Calculated properties

## ZrTaC2 (space group No. 166), +1.5% [1-100]/[0001] shear strain
PBEsol results
electronic density of states near the Fermi level (within about 0.2 eV): 0.275 states/eV per atom
mean carrier speed at the Fermi energy: 7.424 10⁵ m/s